## TiSi(210) slab with one B atom substituted at the Ti site 3.1 Å below its Si/Ti-terminated surface, axes b < c < a, B relaxes off the site
RPBE on rescaled rev-vdW-DF2 geometries results
remark: the same calculation in rev-vdW-DF2 missed its lab check on pure metals; metastable, as the impurity lies lower away from the site
energy change on replacing one titanium atom with boron drawn from gaseous BH3 less 3/2 H2, the removed atom going to solid titanium: 3.54 eV
segregation energy relative to the equivalent site 5.1 Å below the surface (negative if this site is favored): 0.63 eV

## Sc_Rh in the outermost atomic layer of Rh(111)
rev-vdW-DF2 results
remark: this method missed its lab check on pure metals
substitutional energy of Sc at the Rh site (μ_Sc and μ_Rh from the pure solids): -2.60 eV
segregation energy relative to the equivalent site 4.3 Å below the surface (negative if this site is favored): -0.61 eV

## Ru(10-11) with one Ru atom 2.3 Å below the surface replaced by P
BEEF-vdW on rescaled rev-vdW-DF2 geometries results
remark: the same calculation in rev-vdW-DF2 missed its lab check on pure metals
energy change on replacing one ruthenium atom with phosphorus drawn from gaseous PH3 less 3/2 H2, the removed atom going to solid ruthenium: 0.32 eV
segregation energy relative to the equivalent site 4.4 Å below the surface (negative if this site is favored): 0.01 eV

## Mo substituting for one Ru atom in the top layer of the Al/Ru-terminated RuAl(110) surface
r2SCAN+rVV10 on rescaled rev-vdW-DF2 geometries results
remark: the same calculation in rev-vdW-DF2 missed its lab check on pure metals; the slab may have a lower magnetic state
substitutional energy of Mo at the Ru site (μ_Mo and μ_Ru from the pure solids): 0.70 eV
segregation energy relative to the equivalent site 4.2 Å below the surface (negative if this site is favored): -0.43 eV

## one Ta_Ti substitutional defect at 0.2 Å depth under the TiN(100) surface
r2SCAN+rVV10 on rescaled rev-vdW-DF2 geometries results
remark: the same calculation in rev-vdW-DF2 missed its lab check on pure metals
substitutional energy of Ta at the Ti site (μ_Ta and μ_Ti from the pure solids): 1.49 eV

## Ti5Si3(0001) slab with one Zr atom substituted at the Ti site 0.2 Å below its Si/Ti-terminated surface
rev-vdW-DF2 results
remark: this method missed its lab check on pure metals
substitutional energy of Zr at the Ti site (μ_Zr and μ_Ti from the pure solids): -0.10 eV
segregation energy relative to the equivalent site 5.1 Å below the surface (negative if this site is favored): 0.01 eV

## substitutional In at the Ti site 2.8 Å below the Si/Ti-terminated C54-TiSi2(131) surface, axes a < b < c
rev-vdW-DF2 results
remark: this method missed its lab check on pure metals
energy change on replacing one titanium atom with indium drawn from gaseous InH3 less 3/2 H2, the removed atom going to solid titanium: 1.78 eV
segregation energy relative to the equivalent site 4.6 Å below the surface (negative if this site is favored): 0.11 eV

## NiAl(110) slab with one Nb atom substituted at the Ni site 4.2 Å below its Al/Ni-terminated surface
BEEF-vdW on rescaled rev-vdW-DF2 geometries results
remark: the same calculation in rev-vdW-DF2 missed its lab check on pure metals
substitution energy of Nb for Ni relative to solid Nb and ferromagnetic bulk Ni: 2.19 eV